| compound | system | method | remark | log10 of the forward prefactor in s⁻¹ at 250 °C, with the adsorbed state as the initial state | log10(k/s⁻¹) from the adsorbed state at 250 °C |
|---|---|---|---|---|---|
| amorphous SiO2 with 4.1 OH per nm² | reaction O-[C4H12NSi]* + Ru(dmpd)2 → O-Ru(dmpd)* + [C4H12NSi]dmpd (Ru(dmpd)2 = bis(2,4-dimethylpentadienyl)ruthenium) at a full inhibitor layer of bis(dimethylamino)dimethylsilane (bound by SiMe2(NMe2)2 + H* → SiC4H12N* + C2H7N; 2.1 per nm²), less one molecule per cell,, 1.45 nm² cell, gas at 10 Pa | transition-state theory on r²SCAN+rVV10 | not checked against measurements; from a constrained structure, not a true saddle; one patch of a glass that a learned potential made; the reference layer relaxed to a lower form; the slab has a lower form; with estimated vibrations | 13.8 | -30.9 |
| clean (0001) surface of ruthenium | reaction RuCpEt(CO)2 → Ru(C5H5)Et(CO)* + CO* (RuCpEt(CO)2 = dicarbonyl(cyclopentadienyl)(ethyl)ruthenium) at a full inhibitor layer of butanethiol (bound by BuSH → C4H9S* + ½ H2; 5.7 per nm²), less one molecule per cell,, 1.57 nm² periodic slab, gas held at 10 Pa | transition-state theory on r²SCAN+rVV10 | not checked against measurements; from a constrained structure, not a true saddle; the inhibitors move aside, over an unknown barrier; the top may be a constrained point on the way into the layer; with estimated vibrations | 11.4 | -0.4 |